Formula & Symmetry & Theory & Remark & Result \\
\hline
Mg5Te4S & P3m1 & r2SCAN and r2SCAN+rVV10 & signs depend on the cell's orientation & r$_{33}$^ion -1.92 pm/V; r$_{13}$^ion 0.10 pm/V; r$_{51}$^ion 0.31 pm/V; r$_{22}$^ion 0.02 pm/V \\
Ga$_2$GeSe & I$\bar{4}$2d, No. 122 & r²SCAN & signs depend on the cell's orientation & r$_{63}$^ion -0.13 pm/V; r$_{41}$^ion -0.41 pm/V \\
B$_2$Ca$_2$O$_7$Si & P$\bar{4}$2$_1$m, No. 113 & r²SCAN & signs depend on the cell's orientation & r$_{41}$^ion -0.31 pm/V; r$_{63}$^ion -0.19 pm/V \\
AgAlS2 & Pna21 & r²SCAN & signs depend on the cell's orientation & r$_{33}$^ion 0.98 pm/V; r$_{42}$^ion -0.65 pm/V; r$_{23}$^ion -0.62 pm/V; r$_{51}$^ion -0.67 pm/V; r$_{13}$^ion -0.57 pm/V \\
BaCa2WN4 & Pmn21 & r²SCAN & signs depend on the cell's orientation & r$_{33}$^ion 2.53 pm/V; r$_{51}$^ion -0.58 pm/V; r$_{42}$^ion -0.72 pm/V; r$_{13}$^ion -0.57 pm/V; r$_{23}$^ion -0.50 pm/V \\
O$_7$STe$_2$ & Pmn2$_1$, No. 31 & r2SCAN and r2SCAN+rVV10 & signs depend on the cell's orientation & r$_{33}$^ion 9.26 pm/V; r$_{23}$^ion 5.59 pm/V; r$_{13}$^ion 4.82 pm/V; r$_{42}$^ion 2.19 pm/V; r$_{51}$^ion -0.77 pm/V \\
CdMgO$_2$ & Cm, No. 8 & r²SCAN & signs depend on the cell's orientation & r$_{42}$^ion 0.21 pm/V; r$_{23}$^ion 0.20 pm/V; r$_{11}$^ion -0.29 pm/V; r$_{31}$^ion 0.73 pm/V; r$_{53}$^ion 0.59 pm/V; r$_{21}$^ion 0.11 pm/V \\
HLiO$_3$Se & P2$_1$2$_1$2$_1$, No. 19 & r²SCAN & signs depend on the cell's orientation & r$_{63}$^ion 0.85 pm/V; r$_{41}$^ion 0.66 pm/V; r$_{52}$^ion 0.10 pm/V \\